Computed values

Calculations on tetragonal Y$_2$ZrN$_3$ [I4/mmm, #139] with r2SCAN yield a λ at the reflectance dip of 600 nm and a minimum reflectance of the dip of 2 %.

With r2SCAN, we obtain for tetragonal LaCu$_2$O$_4$ [I4$_1$/a, #88] a bulk modulus K of 158 GPa.

With r2SCAN, we obtain for monoclinic La$_4$FeAu [C2/c, #15] a N(E$_F$) with SOC of 0.89 per eV per atom.

Calculations on triclinic K$_2$CoCr$_4$O$_{14}$·2H$_2$O [P-1, #2] with r2SCAN+U yield an average volume per atom of 13.4 A^3/atom.

With HSE06, we obtain for monoclinic ThPa$_2$Pu$_3$P$_6$ [C2/m, #12] a theoretical bandgap energy of 0.00 eV.

Calculations on monoclinic Na$_2$Ti$_6$O$_{13}$ [C2/m, #12] with r2SCAN shifted to the HSE06 gap yield a threshold energy for direct absorption of 1 per micrometer of 4.66 eV, a theoretical energy difference ΔE (absorption onset minus band gap) of 0.00 eV, a threshold energy for direct absorption of 10 per micrometer of 4.73 eV, an α$_{direct}$ at λ = 589 nm of 0.00 per μm and a photovoltaic efficiency limit of a 0.5 μm film from direct optical transitions of 0.0 %.

Calculations on trigonal La$_9$Co$_2$Sn$_3$ [P-3m1, #164] with r2SCAN yield a formation enthalpy of -0.49 eV per atom.

With r2SCAN, we obtain for tetragonal Cu$_3$SiO$_4$ [I-42m, #121] a maximum ρλ over the transport axes of 72.0 ×10⁻¹⁶ Ω m² and a transport spin polarization P$_t$ of -100 %.

Calculations on tetragonal Na$_5$TbMo$_4$O$_{16}$ [I4$_1$/a, #88] with r2SCAN yield an ab-plane hole mass of 12 mₑ and a hole effective mass along [001] of 12 mₑ.

With r2SCAN, we obtain for tetragonal TiNbPd [P4/nmm, #129] a C11 of 210 GPa, a C12 of 126 GPa, a C13 of 132 GPa, a C33 of 232 GPa, a C44 of 37.0 GPa and a C66 of 77.2 GPa.

With r2SCAN, we obtain for hexagonal TmMn$_6$Sn$_6$ [P6/mmm, #191] a net magnetic moment excluding 4f moments of 0.00 μB per formula unit.

Calculations on Tl(BF4)F [P-1] with r2SCAN shifted to the HSE06 gap yield a threshold energy for direct absorption of 1 per micrometer of 4.09 eV, a theoretical energy difference ΔE (absorption onset minus band gap) of 0.08 eV, a threshold energy for direct absorption of 10 per micrometer of 4.40 eV, an α$_{direct}$ at λ = 589 nm of 0.00 per μm and a photovoltaic efficiency limit of a 0.5 μm film from direct optical transitions of 0.0 %.

Calculations on lithiophorite (LiMn$_3$Al$_2$O$_6$(OH)$_6$) with r2SCAN+U+rVV10 shifted to the HSE06 gap yield an index of refraction for c-polarized light (589 nm) of 1.87, a refractive index at 589 nm normal to the bc plane of 2.05 and an index of refraction along b at a wavelength of 589 nm of 2.14.

Calculations on monoclinic Rb$_2$SiH$_2$F$_4$ [C2/m, #12] with r2SCAN yield a F 2p electron count per atom (filled states) of 5.7 and a band center ε_2p − E$_{VBM}$ of occupied F states of -3.35 eV.

Calculations on ScPtAl4Ge2 [R-3m] with r2SCAN yield a theoretical energy gap including spin-orbit interaction of 0.00 eV.

Calculations on monoclinic Cs$_2$Hg$_2$PtBr$_8$ [C2/m, #12] with r2SCAN+rVV10 yield a ⟨q$_{Bader}$⟩(Cs) of 0.85 e, a ⟨q$_{Bader}$⟩(Hg) of 0.72 e, a ⟨q$_{Bader}$⟩(Pt) of 0.32 e and a ⟨q$_{Bader}$⟩(Br) of -0.43 e.

With r2SCAN, we obtain for tetragonal RhSb$_2$O$_6$ [P4$_2$/mnm, #136] a bare intraband plasma frequency ħω_p of 2.62 eV, a minimum Drude plasma frequency over polarization directions of 1.68 eV, a solar-weighted absorptance of an optically thick sample of 72 %, a T$_{vis}$ of a 10 nm film of 70 %, a width of the hyperbolic region of 0.00 eV and a mean imaginary dielectric constant ε₂ due to interband transitions at wavelengths of 800 to 2500 nm of 6.6.

With r2SCAN, we obtain for tetragonal TaNiRhCu [I-4m2, #119] a formation enthalpy of -0.36 eV per atom.

With r2SCAN, we obtain for tetragonal Zr$_5$VSb$_2$ [I4/mcm, #140] a C11 of 214 GPa, a C12 of 73.9 GPa, a C13 of 52.1 GPa, a C33 of 173 GPa, a C44 of 31.4 GPa and a C66 of 81.0 GPa.

With r2SCAN+rVV10, we obtain for trigonal RbKZrBr$_6$ [P-31c, #163] a Rb 4p electron count per atom (filled states) of 6.0, a band center ε_4p − E$_{VBM}$ of occupied Rb states of -9.10 eV, a K 3p electron count per atom (filled states) of 6.0, a band center ε_3p − E$_{VBM}$ of occupied K states of -11.77 eV, a Zr 4d electron count per atom (filled states) of 2.5 and a Br 4p electron count per atom (filled states) of 5.5.

With r2SCAN shifted to the HSE06 gap, we obtain for monoclinic LaAg$_2$InF$_8$ [P2/m, #10] a threshold energy for direct absorption of 1 per micrometer of 4.46 eV, a theoretical energy difference ΔE (absorption onset minus band gap) of 0.77 eV, a threshold energy for direct absorption of 10 per micrometer of 6.97 eV, an α$_{direct}$ at λ = 589 nm of 0.00 per μm and a photovoltaic efficiency limit of a 0.5 μm film from direct optical transitions of 0.0 %.

With r2SCAN, we obtain for cubic TaVRuGa [F-43m, #216] an unscreened plasma frequency of 1.33 eV, an RMS Fermi velocity of 3.05 ×10⁵ m/s, a ρλ of 87.8 ×10⁻¹⁶ Ω m² and a transport spin polarization P$_t$ of 2 %.

Calculations on FeI2F2 [Cmmm] with r2SCAN+U+rVV10 yield a formation enthalpy of -1.21 eV per atom.

Calculations on hexagonal YIr$_3$Al$_2$ [P6/mmm, #191] with r2SCAN yield an Y 4d electron count per atom (filled states) of 2.0, an occupied Y 4d band center relative to the Fermi level of -2.48 eV, an Ir 5d electron count per atom (filled states) of 8.1, an occupied Ir 5d band center relative to the Fermi level of -2.83 eV, an Al 3p electron count per atom (filled states) of 2.1 and an occupied Al 3p band center relative to the Fermi level of -3.95 eV.